1. SiO2(101) (α-cristobalite, 4.9 single silanols/nm²), band of the Si-O stretch of OH bonded to Si (mixed with the torsion of OH bonded to Si; motion of the slab's own bonds; 2 modes per cell) at the reacting site after the step O-H* + Hf(NEtMe)4 → O-Hf(NEtMe)3* + HNEtMe, 1.6 nm² cell: r²SCAN+rVV10 (remark: not checked against measurements; the product may have lower forms) integrated IR absorption intensity per cell, polarised along the surface normal 61 km/mol
2. (0001) surface of β-Si3N4 bearing 6.0 NH2 and 6.0 NH per square nanometer, band of the antisymmetric Mo-Cl stretch of Cl bonded to Mo (mixed with the skeletal bend at Mo bonded to three Cl and two N; skeletal bend at Si bonded to four N; one mode per cell) at the reacting site after the step N-MoCl4* + NH3 → N-MoCl3(NH2)* + HCl (earlier: MoCl5 binds at N-H and loses Cl as HCl; one surface proton had also moved), 1.5 nm² cell: rev-vdW-DF2 (remark: not checked against measurements; the product may have lower forms; less sure, as it couples to atoms that were held) integrated IR absorption intensity per cell, polarised along the surface normal 0.8 km/mol
3. adsorbate-free α-Al2O3(0001), band of the symmetric N-C stretch of CH3 bonded to N (mixed with the rock of CH3 bonded to N; one mode per cell) at the reacting site after the step SiMe3(NMe2) → SiMe3* + NMe2*, 1.4 nm² cell: rev-vdW-DF2 (remark: not checked against measurements; the product may have lower forms) integrated IR absorption intensity per cell, polarised along the surface normal 37 km/mol
4. otherwise H-passivated (110) surface of Si, band of the bend of SiH bonded to three Si (4 modes per cell) at the reacting site before the step Cl* + H* → HCl(g) (at two bonded surface atoms (Ge-Cl and Ge-H)), 1.3 nm² cell: GGA-PBEsol (remark: not checked against measurements; rough, from few k-points) in-plane IR intensity per cell (x + y) 870 km/mol
5. pristine Ru(0001) slab, band of the twist of NH2 bonded to two Ru (one mode per cell) at the reacting site after the step NH3 → NH2* + H* (NH3 dissociates at a bond to H), 1.0 nm² cell: rev-vdW-DF2 (remark: not checked against measurements; the product may have lower forms) integrated IR absorption intensity per cell, polarised along the surface normal 0.0 km/mol
6. HfO2(-111) (monoclinic, clean surface), band of the antisymmetric deformation of CH3 bonded to Si (6 modes per cell) at the reacting site after the step SiMe3(NMe2) → SiMe3* + NMe2*, 1.3 nm² cell: GGA-PBEsol (remark: not checked against measurements; the product may have lower forms; rough, from few k-points) in-plane IR intensity per cell (x + y) 19 km/mol
7. hydrogen-terminated Si-face 4H-SiC(0001) surface (one H on each surface Si), band of the Si-H stretch of SiH bonded to three C (12 modes per cell), 1.0 nm² cell: GGA-PBEsol (remark: not checked against measurements; rough, from few k-points) in-plane IR intensity per cell (x + y) 0.0 km/mol
8. H–Ge(100)(2×1) with one Ge–H bond per dimer atom, band of the symmetric Hf-N stretch of N bonded to two C and Hf (mixed with the rock of CH3 bonded to N; one mode per cell) at the reacting site after the step Ge-H* + Hf(NMe2)4 → Ge-Hf(NMe2)3* + HNMe2, 1.3 nm² cell: GGA-PBEsol (remark: not checked against measurements; the product may have lower forms; rough, from few k-points) in-plane IR intensity per cell (x + y) 45 km/mol
9. (0001) surface of AlN with three quarters of the outermost aluminum atoms bonded to OH and the remainder to H2O, band of the torsion of OH bonded to Al (mixed with the torsion of OH2 bonded to Al; one mode per cell), 1.0 nm² cell: r²SCAN+rVV10 (remark: not checked against measurements; the slab has an unscreened polarization field; noisy force constants) integrated IR absorption intensity per cell, polarised along the surface normal 1.7 km/mol
10. Si0.5Ge0.5(100)-(2×1), with one H on each dimer atom, band of the Si-H stretch of SiH bonded to three Ge (mixed with the Si-H stretch of SiH bonded to two Ge and Si; one mode per cell), 1.2 nm² cell: GGA-PBEsol (remark: not checked against measurements; one random arrangement of the alloy; rough, from few k-points) in-plane IR intensity per cell (x + y) 0.2 km/mol